Relaxed structures from a DFT study of F on O's site next to Nb on Hf's site in HfO2 (P21/c)

They can include metastable forms and reference structures, such as a clean host or a free molecule. Learned potentials proposed many of the starting structures, and made any amorphous part.

A periodic cell (FHf47NbO95, charge +2), relaxed in r2SCAN:
144
Lattice="-4.2421 10.3633 -5.2226 4.2421 10.3633 5.2226 11.0983 -5.1817 -5.2226" pbc="T T T"
Nb 7.724 7.6 -9.014
O 6.35 6.47 -7.975
O 6.633 3.918 -7.714
O 6.739 9.044 -7.742
O 8.478 1.741 -7.01
O 3.408 6.88 -7.036
F 8.525 6.903 -6.967
Hf 5.064 2.78 -6.751
Hf -0.02 8.007 -6.739
Hf 5.094 7.995 -6.742
Hf 7.311 0.213 -6.31
Hf 7.251 5.289 -6.252
Hf 2.196 5.394 -6.315
Hf 2.196 10.579 -6.31
Hf 7.326 10.57 -6.307
O 9.035 4.352 -6.056
O 9.072 -0.846 -6.036
O 3.921 4.304 -6.025
O -1.211 9.531 -5.996
O 3.926 9.493 -6.04
O 9.041 9.454 -6.039
O 5.736 6.502 -5.357
O 10.871 -3.814 -5.325
O 5.747 1.341 -5.329
O 10.86 1.313 -5.337
O 0.63 6.525 -5.339
O 10.846 6.537 -5.335
O 0.614 11.694 -5.324
O 5.745 11.694 -5.336
O 10.854 11.703 -5.334
O 6.242 3.853 -5.109
O 1.105 9.04 -5.103
O 6.237 9.021 -5.123
O 8.05 0.85 -4.397
O 2.93 6.046 -4.41
O 8.058 6.059 -4.441
O 2.934 11.221 -4.41
O 8.057 11.219 -4.423
O -2.237 11.308 -4.32
Hf 9.757 -0.205 -4.13
Hf 4.634 4.965 -4.122
Hf 9.775 4.964 -4.128
Hf 4.664 10.145 -4.133
Hf 9.774 10.146 -4.128
Hf -0.444 10.151 -4.115
Hf 9.765 15.313 -4.14
Hf 6.874 2.366 -3.681
Hf 11.986 2.37 -3.694
Hf 11.988 7.55 -3.693
Hf 1.764 7.564 -3.709
Hf 6.88 7.556 -3.697
Hf 1.776 12.731 -3.711
Hf 6.863 12.73 -3.708
Hf 11.987 12.738 -3.695
O 8.627 -1.737 -3.419
O 3.474 3.456 -3.409
O 8.6 3.453 -3.431
O 3.488 8.635 -3.426
O 8.603 8.636 -3.42
O -1.646 8.666 -3.412
O -1.736 13.76 -3.41
O 3.478 13.821 -3.424
O 8.592 13.811 -3.434
O 10.42 1.223 -2.713
O 5.299 1.252 -2.714
O 5.303 6.438 -2.727
O 10.418 6.426 -2.72
O 0.187 6.459 -2.729
O 0.158 11.643 -2.717
O 5.291 11.618 -2.723
O 10.417 11.61 -2.72
O 5.309 16.81 -2.718
O 5.806 -1.26 -2.493
O 0.673 3.941 -2.487
O 5.793 3.92 -2.501
O 10.914 3.911 -2.497
O 0.679 9.124 -2.508
O 5.801 9.106 -2.505
O 10.918 9.102 -2.5
O 0.641 14.307 -2.513
O 5.794 14.286 -2.5
O 2.485 1.726 -1.777
O 7.615 1.724 -1.797
O 12.733 1.718 -1.798
O 2.502 6.91 -1.802
O 7.617 6.9 -1.806
O 12.727 6.908 -1.803
O 2.473 12.109 -1.792
O 7.606 12.073 -1.815
O 2.499 17.3 -1.792
Hf -0.909 2.807 -1.561
Hf 4.22 2.799 -1.519
Hf 9.338 2.806 -1.517
Hf -0.89 7.986 -1.527
Hf 4.232 7.99 -1.529
Hf 9.336 7.988 -1.519
Hf -0.778 13.216 -1.487
Hf 4.22 13.171 -1.521
Hf 1.309 0.207 -1.104
Hf 1.344 5.423 -1.107
Hf 6.444 5.392 -1.089
Hf 11.549 5.392 -1.085
Hf 1.333 10.576 -1.084
Hf 6.433 10.574 -1.084
Hf 1.347 15.796 -1.085
O 3.038 4.306 -0.796
O 8.164 4.313 -0.81
O 13.293 4.328 -0.811
O 3.049 9.502 -0.821
O 8.162 9.494 -0.804
O 3.051 14.697 -0.821
O 4.847 6.496 -0.108
O 9.992 6.516 -0.105
O 4.86 11.694 -0.11
O 0.286 3.785 0.144
O 5.352 3.841 0.116
O 10.476 3.849 0.111
O 0.23 9.022 0.108
O 5.357 9.017 0.107
O 10.484 9.031 0.114
O 0.272 14.22 0.103
O 5.357 14.209 0.115
O 0.253 19.408 0.122
O 2.054 6.022 0.82
O 7.177 6.052 0.811
O 12.317 6.057 0.809
O 2.05 11.21 0.818
O 7.179 11.236 0.811
O 2.07 16.424 0.813
Hf 3.786 4.984 1.069
Hf 8.901 4.969 1.092
Hf 3.782 10.143 1.082
Hf 8.901 10.147 1.088
Hf 3.795 15.338 1.083
Hf 6.01 7.56 1.52
Hf 11.12 7.555 1.525
Hf 6 12.735 1.525
O 2.615 8.621 1.792
O 7.722 8.655 1.818
O 2.614 13.815 1.783
O 4.438 6.444 2.494
O 4.422 11.618 2.501
O 4.923 9.119 2.725
Hf 3.352 7.984 3.695

A periodic cell (FHf47NbO95, charge +1, net moment 1 μB), relaxed in r2SCAN:
144
Lattice="-4.2421 10.3633 -5.2226 4.2421 10.3633 5.2226 11.0983 -5.1817 -5.2226" pbc="T T T"
Hf 7.727 7.593 -8.979
O 6.283 6.413 -7.89
O 6.632 3.917 -7.71
O 6.698 9.081 -7.721
O 8.465 1.755 -6.998
O 3.389 6.894 -7.022
F 8.561 6.895 -7.006
Hf 5.065 2.782 -6.75
Hf -0.01 7.999 -6.743
Hf 5.107 7.977 -6.737
Hf 7.303 0.214 -6.308
Hf 2.196 5.394 -6.311
Hf 2.201 10.573 -6.312
Hf 7.319 10.572 -6.312
Nb 7.232 5.293 -6.244
O 9 4.387 -6.067
O 9.04 -0.848 -6.043
O 3.919 4.306 -6.025
O -1.195 9.51 -6.026
O 3.931 9.493 -6.043
O 9.035 9.453 -6.028
O 10.843 -3.834 -5.323
O 5.733 1.339 -5.326
O 10.848 1.34 -5.336
O 0.626 6.52 -5.333
O 5.705 6.495 -5.318
O 10.851 6.542 -5.34
O 0.629 11.695 -5.332
O 5.744 11.693 -5.34
O 10.852 11.701 -5.331
O 6.237 3.848 -5.123
O 1.118 9.033 -5.111
O 6.237 9.016 -5.115
O 8.055 6.076 -4.486
O 8.041 0.851 -4.398
O 2.921 6.038 -4.399
O -2.186 11.242 -4.38
O 2.942 11.222 -4.414
O 8.052 11.218 -4.419
Hf 9.763 -0.212 -4.136
Hf 4.634 4.967 -4.117
Hf 9.771 4.98 -4.136
Hf 4.662 10.14 -4.137
Hf 9.769 10.141 -4.13
Hf -0.459 10.156 -4.131
Hf 9.775 15.32 -4.125
Hf 6.873 2.364 -3.685
Hf 11.981 2.375 -3.699
Hf 1.756 7.565 -3.7
Hf 6.867 7.554 -3.698
Hf 11.993 7.554 -3.691
Hf 1.778 12.731 -3.712
Hf 6.865 12.729 -3.707
Hf 11.984 12.739 -3.692
O 8.63 -1.753 -3.429
O 3.478 3.445 -3.415
O 8.589 3.471 -3.435
O -1.635 8.641 -3.42
O 3.485 8.633 -3.426
O 8.593 8.635 -3.417
O -1.631 13.805 -3.387
O 3.489 13.817 -3.424
O 8.593 13.806 -3.43
O 5.301 1.25 -2.716
O 10.415 1.243 -2.723
O 5.298 6.435 -2.715
O 10.413 6.431 -2.727
O 0.175 6.457 -2.718
O 0.183 11.64 -2.72
O 5.294 11.613 -2.725
O 10.412 11.609 -2.719
O 5.308 16.802 -2.72
O 5.808 -1.26 -2.5
O 0.679 3.938 -2.502
O 5.792 3.921 -2.502
O 10.909 3.922 -2.501
O 0.677 9.12 -2.501
O 5.797 9.099 -2.5
O 10.908 9.102 -2.501
O 0.706 14.309 -2.493
O 5.799 14.285 -2.5
O 2.489 1.728 -1.786
O 7.618 1.725 -1.804
O 12.73 1.715 -1.804
O 2.495 6.914 -1.798
O 7.626 6.881 -1.822
O 12.722 6.913 -1.796
O 2.49 12.101 -1.795
O 7.602 12.073 -1.809
O 2.505 17.291 -1.795
Hf -0.898 2.812 -1.536
Hf 4.217 2.801 -1.517
Hf 9.339 2.809 -1.524
Hf -0.901 7.997 -1.531
Hf 4.221 7.987 -1.521
Hf 9.334 7.986 -1.522
Hf -0.769 13.233 -1.509
Hf 4.225 13.172 -1.521
Hf 1.322 0.213 -1.08
Hf 1.324 5.412 -1.094
Hf 6.437 5.393 -1.084
Hf 11.556 5.393 -1.083
Hf 1.33 10.582 -1.088
Hf 6.429 10.571 -1.084
Hf 1.351 15.795 -1.079
O 3.039 4.314 -0.803
O 8.16 4.31 -0.808
O 13.282 4.318 -0.805
O 3.044 9.5 -0.813
O 8.156 9.488 -0.807
O 3.058 14.695 -0.812
O 4.862 6.512 -0.109
O 9.99 6.515 -0.11
O 4.859 11.694 -0.109
O 0.248 3.846 0.103
O 5.353 3.844 0.117
O 10.473 3.844 0.109
O 0.206 9.039 0.104
O 5.353 9.025 0.114
O 10.477 9.029 0.112
O 0.272 14.226 0.109
O 5.361 14.206 0.113
O 0.247 19.397 0.125
O 2.056 6.041 0.814
O 12.303 6.041 0.821
O 7.181 6.052 0.81
O 2.051 11.216 0.819
O 7.175 11.227 0.812
O 2.067 16.418 0.825
Hf 3.779 4.97 1.084
Hf 8.903 4.966 1.089
Hf 3.783 10.145 1.093
Hf 8.898 10.143 1.089
Hf 3.795 15.333 1.089
Hf 6.004 7.559 1.523
Hf 11.123 7.553 1.525
Hf 5.998 12.732 1.526
O 2.606 8.633 1.798
O 7.727 8.641 1.807
O 2.615 13.816 1.792
O 4.435 6.441 2.5
O 4.423 11.62 2.506
O 4.92 9.111 2.73
Hf 3.35 7.987 3.699

A periodic cell (FHf47NbO95, net moment 2 μB), relaxed in r2SCAN:
144
Lattice="-4.2421 10.3633 -5.2226 4.2421 10.3633 5.2226 11.0983 -5.1817 -5.2226" pbc="T T T"
Hf 7.717 7.589 -8.984
O 6.228 6.457 -7.941
O 6.654 3.865 -7.767
O 6.698 9.089 -7.724
O 8.48 1.719 -7.023
O 3.379 6.899 -7.021
F 8.557 6.914 -7.027
Hf 5.096 2.824 -6.745
Hf -0.009 8 -6.745
Hf 5.113 7.966 -6.733
Hf 7.302 0.215 -6.315
Hf 2.194 5.397 -6.305
Hf 2.204 10.572 -6.31
Hf 7.315 10.575 -6.312
Nb 7.221 5.338 -6.242
O 9.034 -0.863 -6.035
O 3.892 4.304 -6.013
O 9.026 4.308 -6.031
O -1.19 9.514 -6.033
O 3.932 9.492 -6.037
O 9.035 9.458 -6.029
O 10.851 -3.835 -5.341
O 5.736 1.323 -5.336
O 10.849 1.34 -5.335
O 0.617 6.522 -5.337
O 5.637 6.533 -5.268
O 10.848 6.541 -5.343
O 0.631 11.695 -5.332
O 5.743 11.694 -5.338
O 10.851 11.705 -5.332
O 6.199 3.811 -5.091
O 1.118 9.031 -5.11
O 6.248 9.03 -5.115
O 8.045 0.862 -4.407
O 2.903 6.028 -4.389
O 8.054 6.088 -4.437
O -2.187 11.241 -4.386
O 2.94 11.218 -4.407
O 8.059 11.232 -4.422
Hf 9.751 4.965 -4.151
Hf 9.758 -0.212 -4.133
Hf 4.646 4.969 -4.125
Hf 4.666 10.138 -4.138
Hf 9.768 10.142 -4.126
Hf -0.462 10.152 -4.131
Hf 9.787 15.322 -4.118
Hf 6.863 2.366 -3.691
Hf 11.981 2.378 -3.698
Hf 11.986 7.548 -3.693
Hf 1.756 7.56 -3.698
Hf 6.861 7.551 -3.696
Hf 1.775 12.728 -3.711
Hf 6.874 12.735 -3.698
Hf 11.976 12.746 -3.693
O 8.612 -1.732 -3.421
O 3.473 3.449 -3.405
O 8.58 3.468 -3.414
O -1.626 8.631 -3.431
O 3.488 8.63 -3.426
O 8.59 8.647 -3.41
O -1.632 13.809 -3.391
O 3.487 13.811 -3.428
O 8.571 13.841 -3.414
O 10.413 1.246 -2.721
O 5.297 1.252 -2.718
O 0.19 6.439 -2.725
O 5.295 6.433 -2.693
O 10.413 6.43 -2.727
O 0.18 11.637 -2.721
O 5.298 11.618 -2.726
O 10.407 11.598 -2.721
O 5.303 16.806 -2.723
O 5.804 -1.255 -2.5
O 0.677 3.929 -2.497
O 5.789 3.922 -2.486
O 10.906 3.917 -2.497
O 0.679 9.119 -2.501
O 5.794 9.109 -2.499
O 10.913 9.095 -2.502
O 0.703 14.307 -2.491
O 5.789 14.29 -2.497
O 2.49 1.73 -1.787
O 7.614 1.722 -1.794
O 12.733 1.717 -1.804
O 2.494 6.92 -1.789
O 7.615 6.897 -1.8
O 12.726 6.902 -1.804
O 2.488 12.1 -1.795
O 7.617 12.082 -1.808
O 2.502 17.297 -1.794
Hf -0.9 2.811 -1.539
Hf 4.217 2.806 -1.517
Hf 9.334 2.81 -1.52
Hf -0.908 8.001 -1.523
Hf 4.225 7.989 -1.521
Hf 9.334 7.983 -1.523
Hf -0.777 13.233 -1.511
Hf 4.223 13.17 -1.522
Hf 1.323 0.213 -1.088
Hf 1.322 5.414 -1.096
Hf 6.433 5.396 -1.079
Hf 11.554 5.391 -1.084
Hf 1.325 10.576 -1.087
Hf 6.442 10.583 -1.089
Hf 1.351 15.797 -1.077
O 3.038 4.317 -0.801
O 8.157 4.314 -0.804
O 13.278 4.313 -0.801
O 3.049 9.507 -0.817
O 8.158 9.491 -0.807
O 3.057 14.693 -0.822
O 4.859 6.515 -0.1
O 9.985 6.509 -0.11
O 4.864 11.695 -0.115
O 0.245 3.848 0.103
O 5.349 3.845 0.124
O 10.471 3.845 0.113
O 0.245 9.039 0.115
O 5.358 9.026 0.11
O 10.476 9.02 0.111
O 0.269 14.225 0.109
O 5.352 14.204 0.115
O 0.253 19.401 0.1
O 2.055 6.043 0.814
O 7.175 6.045 0.821
O 12.305 6.05 0.812
O 2.058 11.221 0.814
O 7.176 11.227 0.813
O 2.07 16.409 0.814
Hf 3.775 4.97 1.088
Hf 8.902 4.966 1.092
Hf 3.787 10.147 1.085
Hf 8.903 10.145 1.084
Hf 3.791 15.332 1.088
Hf 6.003 7.561 1.522
Hf 11.127 7.55 1.525
Hf 6.002 12.737 1.526
O 2.611 8.635 1.797
O 7.729 8.64 1.801
O 2.611 13.815 1.791
O 4.434 6.44 2.502
O 4.427 11.618 2.497
O 4.924 9.111 2.719
Hf 3.351 7.991 3.697
